Simulation summary

Crystal & Symmetry & Case & Theory & Remark & Result \\
\hline
titanium tin selenide TiSnSe$_{4}$ & - & two-dimensional crystal, strained +1.6% along both in-plane axes & SevenNet-l3i5 (machine-learned potential) & - & E$_{strained}$ − E$_{unstrained}$ 3.774 meV per atom; avg. in-plane σ$_{2D}$ (tension > 0) 0.887 N/m \\
Au$_{3}$CuSn$_{4}$ intermetallic & C2/m & (001)-plane biaxial strain: -3% & PET-OMAD-S (machine-learned potential) & - & E$_{strained}$ − E$_{unstrained}$ 12.83 meV per atom; mean in-plane normal stress in the tension-positive convention -3.197 GPa \\
ordered In$_{0.25}$Ga$_{0.75}$As & Amm2 & (001)-plane biaxial strain: +1.5% & GFN1-xTB (tight binding) & - & E$_{strained}$ − E$_{unstrained}$ 2.500 meV per atom; mean in-plane normal stress in the tension-positive convention 1.081 GPa \\
InAlAsSb & R3m & (0001)-plane biaxial strain: -3.6% & PET-OMAD-S (machine-learned potential) & - & E$_{strained}$ − E$_{unstrained}$ 27.11 meV per atom; mean in-plane normal stress in the tension-positive convention -4.415 GPa \\
InAlPAs & Pmm2 & -4.5% biaxial strain parallel to (001), zero out-of-plane strain & SevenNet-l3i5 (machine-learned potential) & - & E$_{strained}$ − E$_{unstrained}$ 47.46 meV per atom; mean in-plane normal stress in the tension-positive convention -7.379 GPa \\
ScInAlN3 & I4mm & +0.5% biaxial strain in the (001) plane & DFT-PBEsol & - & E$_{strained}$ − E$_{unstrained}$ 0.558 meV per atom; mean in-plane normal stress in the tension-positive convention 1.697 GPa \\
BaAl2B2O7 & R32 & +3% biaxial strain in the (0001) plane & DFT-r2SCAN & - & E$_{strained}$ − E$_{unstrained}$ 14.33 meV per atom; mean in-plane normal stress in the tension-positive convention 5.537 GPa \\
ordered Hf$_{0.5}$Zr$_{0.5}$N & Pmma & -3.6% biaxial strain parallel to (010), zero out-of-plane strain & PET-MAD-S 1.6 (machine-learned potential) & - & E$_{strained}$ − E$_{unstrained}$ 61.15 meV per atom; mean in-plane normal stress in the tension-positive convention -25.44 GPa \\
cobalt aluminide & C2/m & (010)-plane biaxial strain: -1% & PET-OMat-S (machine-learned potential) & - & E$_{strained}$ − E$_{unstrained}$ 2.008 meV per atom; mean in-plane normal stress in the tension-positive convention -2.659 GPa \\
SnSeS & - & two-dimensional crystal, strained +0.75% along both in-plane axes & RPBE & - & E$_{strained}$ − E$_{unstrained}$ 1.019 meV per atom; avg. in-plane σ$_{2D}$ (tension > 0) 0.546 N/m \\
tin monosulfide & Pnma & -1% axial strain in the [001] direction & DFT-PBEsol & - & E$_{strained}$ − E$_{unstrained}$ 0.240 meV per atom; σ (uniaxial, tension positive) -0.297 GPa \\
yttrium scandium indium nitride YSc$_{2}$In$_{2}$N$_{5}$ & R3m & +1.5% axial strain in the [1$\bar{1}$00] direction & SevenNet-l3i5+D3(BJ) (machine-learned potential) & - & E$_{strained}$ − E$_{unstrained}$ 2.300 meV per atom; σ (uniaxial, tension positive) 3.889 GPa \\
yttrium scandium indium nitride YSc$_{4}$InN$_{6}$ & Amm2 & (001)-plane biaxial strain: -1.2% & MACE-MPA-0 (machine-learned potential) & - & E$_{strained}$ − E$_{unstrained}$ 2.616 meV per atom; mean in-plane normal stress in the tension-positive convention -2.475 GPa \\
MgZn4O5 & R-3m & -1% biaxial strain in the (0001) plane & MACE-MPA-0 (machine-learned potential) & - & E$_{strained}$ − E$_{unstrained}$ 2.111 meV per atom; mean in-plane normal stress in the tension-positive convention -3.402 GPa \\
marcasite-type ruthenium ditelluride & Pnnm & +3.6% axial strain in the [100] direction & PET-MAD-S 1.6 (machine-learned potential) & - & E$_{strained}$ − E$_{unstrained}$ 10.85 meV per atom; σ (uniaxial, tension positive) 4.131 GPa \\
tungsten disulfide & P6$_{3}$/mmc & (0001)-plane biaxial strain: -2% & CHGNet 0.3.0+D3(BJ) (machine-learned potential) & - & E$_{strained}$ − E$_{unstrained}$ 10.37 meV per atom; mean in-plane normal stress in the tension-positive convention -4.437 GPa \\
ScInSi2O7 & C2 & -1% biaxial strain in the (001) plane & DFT-PBEsol & - & E$_{strained}$ − E$_{unstrained}$ 1.794 meV per atom; mean in-plane normal stress in the tension-positive convention -2.227 GPa \\
BiSbSeTe$_{2}$ & C2/m & +1.6% biaxial strain parallel to (100), zero out-of-plane strain & r2SCAN+D3(BJ) & - & E$_{strained}$ − E$_{unstrained}$ 4.778 meV per atom; mean in-plane normal stress in the tension-positive convention 1.473 GPa \\
A-type lutetia & P$\bar{3}$m1 & +0.8% axial strain in the [0001] direction & DFT-PBE & - & E$_{strained}$ − E$_{unstrained}$ 0.306 meV per atom; σ (uniaxial, tension positive) 1.139 GPa \\
lead zirconium titanium oxide Pb$_{3}$ZrTi$_{2}$O$_{9}$ & P4mm & +2% biaxial strain parallel to (001), zero out-of-plane strain & DFT-PBEsol & - & E$_{strained}$ − E$_{unstrained}$ 9.583 meV per atom; mean in-plane normal stress in the tension-positive convention 5.984 GPa \\
SnSi2Ge3 & Imm2 & -1% uniaxial strain along [010] & DFT-PBEsol & - & E$_{strained}$ − E$_{unstrained}$ 0.909 meV per atom; σ (uniaxial, tension positive) -1.253 GPa \\
HfRhGe & P-62m & +2% biaxial strain in the (0001) plane, other dimensions held & SevenNet-0 (machine-learned potential) & - & E$_{strained}$ − E$_{unstrained}$ 15.63 meV per atom; mean in-plane normal stress in the tension-positive convention 7.128 GPa \\
Pd$_{3}$PtSe$_{4}$S$_{4}$ & P$\bar{1}$ & +3% biaxial strain parallel to (001), zero out-of-plane strain & DFT-PBEsol & doubtful & E$_{strained}$ − E$_{unstrained}$ 22.49 meV per atom \\
monoclinic tungsten(VI) oxide & P2$_{1}$/c & strained +5.4% in shear between [100] and [010] & DFT-PBE & - & E$_{strained}$ − E$_{unstrained}$ 7.746 meV per atom; shear stress τ 3.239 GPa \\